First-principles data

MgNSSc [P4/mmm]; DFT (PBEsol) (remark: without LO-TO splitting); highest Γ-point phonon frequency 468 1/cm
Cu4GaSc [F-43m]; hybrid DFT (HSE06) (remark: without LO-TO splitting); highest Γ-point phonon frequency 328 1/cm
IrNb3 [Pm-3n], -0.5% biaxial strain in the (001) plane; DFT (PBEsol) (remark: without LO-TO splitting); highest Γ-point phonon frequency 297 1/cm
CuRhTe4 [P2/m]; MACE-MPA-0 (machine-learned potential) (remark: without LO-TO splitting); highest Γ-point phonon frequency 208 1/cm